When a neutral Sb-on-Tl antisite (site 1 of 2) in TlSbSe2 (P1) (32-atom cell, from the pure elements) is calculated with DFT (r2SCAN) (remark: doubtful: it includes the strain energy of another functional's geometry), the defect formation enthalpy ΔH_f is 1.9 eV.